r²SCAN+rVV10 run on clean 2×1-reconstructed Si(001) surface containing rebonded SB steps, reaction AsH2C(CH3)3(g) → AsHC(CH3)3* + H* (dissociative adsorption) at two neighbouring rebonded atoms at a step's foot (bare Si and bare Si), lateral cell area of 4.73 nm² (remark: not checked against measurements; a structure isn't fully relaxed; the steps were kept buckled, though a level form with spins is lower in some methods) finished: reaction energy from separated reactants to product = -2.81 eV
rev-vdW-DF2 run on decomposition of surface-bound C₂H₂ to surface-bound CHC and hydrogen adatom on Rh(211) (remark: not checked against measurements) finished: energy of reaction with all species adsorbed separately = -0.43 eV
rev-vdW-DF2 run on IrSi(011) surface reaction cyclo[CCHCH₂CHCHCHCHCH]* → cyclo[CCCH₂CHCHCHCHCH]* + H* (silicon termination, unit cell with b < a < c) (remark: not checked against measurements) finished: energy of reaction with all species adsorbed separately = 0.11 eV
RPBE//rev-vdW-DF2 run on step in which adsorbed MoO₂(C₂H₅)I and adsorbed H react to give adsorbed MoO₂I and adsorbed C₂H₆ on Mo(110) (remark: this method puts whole depositions too far uphill; a bond is so stretched that an adsorbate may be little more than its pieces) finished: energy of reaction with all species adsorbed separately = -0.10 eV